Simulation summary

intermetallic Ca8Zn6CdSn (Cmmm, orthorhombic)
functional: GGA-PBEsol
formation energy: -0.29 eV/atom

intermetallic Ti7Mn2 (C2/m, monoclinic), biaxial ε∥ = +0.8%, (001) plane
functional: OFR2
density of states within about 0.2 eV of the Fermi level: 0.971 states/eV per atom
energy relative to the unstrained cell: 1.661 meV/atom
mean in-plane stress, positive in tension: 2.119 GPa

intermetallic Ti2Ir (Fd-3m, cubic), +2.4% biaxial strain in (111), no Poisson relaxation
functional: r²SCAN
density of states within about 0.4 eV of the Fermi level: 1.109 states/eV per atom
energy relative to the unstrained cell: 20.94 meV/atom
mean in-plane stress, positive in tension: 8.571 GPa

Mn5Te4 (manganese telluride) (I4/m, tetragonal), non-spin-polarized
functional: GGA-PBEsol
volume: 17.2 Å³/atom

intermetallic Mn2Ir4TlAl (P4/mmm, tetragonal)
functional: PET-OMat-S (machine-learned potential)
remark: not the ground state
elastic constant C44: 82.82 GPa
Poisson's ratio (Hill average): 0.325
longitudinal speed of sound in a polycrystal: 4.297 km/s
transverse speed of sound in a polycrystal: 2.190 km/s
elastic Debye temperature: 296.8 K

In3Ga2Sb5 (indium gallium antimonide) (C2/m, monoclinic)
functional: GGA-PBEsol
calculated band gap: 0.00 eV

InScZnO4 (R3m)
functional: optB86b-vdW
electron effective mass: 0.26 m_e

intermetallic AgBi2 (P-3m1, trigonal), cell parameters taken from HgBi2
functional: GGA-PBEsol
remark: doubtful
mean Fermi velocity: 7.303 10⁵ m/s

Pb2I3Br (P-3m1, trigonal)
functional: GGA-PBEsol
remark: without LO-TO splitting
highest zone-center phonon: 122 cm-1

intermetallic Co3PdNi2 (P3m1, trigonal)
functional: WC
magnetic moment: 1.10 μB/atom

CeSF (cerium fluorosulfide) (P63/mmc, hexagonal)
functional: HSE12
largest spin moment on one atom: 0.974 μB

intermetallic Rh5InAl4 (P4/mmm, tetragonal)
functional: GGA-PBEsol
elastic constant C33: 288.8 GPa
elastic constant C44: 103.8 GPa
Poisson's ratio (Hill average): 0.289
longitudinal speed of sound in a polycrystal: 6.108 km/s
transverse speed of sound in a polycrystal: 3.328 km/s
elastic Debye temperature: 461.2 K